First-principles data

1. isolated neutral C–Mg diatomic system, lowest state found, E(AB) − E(A) − E(B): scalar-relativistic MP2 (remark: not checked against measurements) interaction energy at a separation of 0.3 Å 808.4 eV, interaction energy at a separation of 0.35 Å 570.9 eV, interaction energy at a separation of 0.4 Å 409.0 eV, interaction energy at a separation of 0.45 Å 297.5 eV, interaction energy at a separation of 0.5 Å 219.5 eV, interaction energy at a separation of 0.6 Å 125.6 eV